DFT results

| Formula | Space group | System | Functional | Remark | Result |
|---|---|---|---|---|---|
| α-GeTe | R3m | +0.75% shear strain between [0001] and [1-100] | AM05 | - | E_strain 0.170 meV per atom; shear stress component 0.286 GPa |
| ε-dititanium nitride | #136 | under uniaxial strain of -0.75% in the [110] direction | GFN1-xTB (tight binding) | - | E_strain 0.170 meV per atom; uniaxial stress σ (positive in tension) -0.630 GPa |
| Pb2AlTaO6 | #225 | biaxially strained by -3% in the (001) plane | WC | - | E_strain 23.51 meV per atom; half-trace of the in-plane stress tensor (compression negative) -11.02 GPa |
| lead diselenide | #205 | biaxially strained by +2.4% in the (111) plane | SevenNet-0 (machine-learned potential) | - | E_strain 2.176 meV per atom; half-trace of the in-plane stress tensor (compression negative) 0.464 GPa |
| AcKSe2 | #166 | biaxially strained by -2% in the (0001) plane | PET-MAD-S 1.6 (machine-learned potential) | - | E_strain 6.620 meV per atom; half-trace of the in-plane stress tensor (compression negative) -1.592 GPa |
| Y2CS | R3m | -2.25% biaxial strain in the (11-20) plane | MS1 | - | E_strain 15.11 meV per atom; half-trace of the in-plane stress tensor (compression negative) -5.573 GPa |
| Ta5Rh | #123 | biaxially strained by -2% in the (001) plane | SCAN+rVV10 | doubtful | E_strain 15.25 meV per atom |
| chalcopyrite-type CuPN2 | - | -2.4% biaxial (110) strain at constant perpendicular cell length | r2SCAN-L | - | E_strain 19.98 meV per atom; half-trace of the in-plane stress tensor (compression negative) -13.97 GPa |